When intermetallic Fe3Ni in P2/m (+2% uniaxial strain along [100]) is calculated with MEAM (force field), the volume is 11.8 Å³/atom. We ran LDA on Ti2CrIr2NiGa2 in P-4m2 (remark: without LO-TO splitting) and found that its highest zone-center phonon frequency is 296 cm-1. When Rb2CoF4 (rubidium cobalt fluoride) in I4/mmm (spins alternating (001) planes) is calculated with r2SCAN, the net magnetic moment is 0.00 μB/atom. When RbSrSb (rubidium strontium antimonide) in P6_3/mmc is calculated with PBEsol, the density is 4.568 g/cm³, the mean distance to the nearest neighbour is 3.457 Å, the lattice constant a is 5.871 Å, the lattice constant c is 7.181 Å and the mean distance from the Rb site to its 14 nearest neighbours is 3.801 Å.